DFT results

- Y5S7 (space group C2/m), neutral vacant Y site (site 3 of 3), in the sulfur-rich limit, using a cell of 36 atoms: MACE-MPA-0 (machine-learned potential) E_f -1.42 eV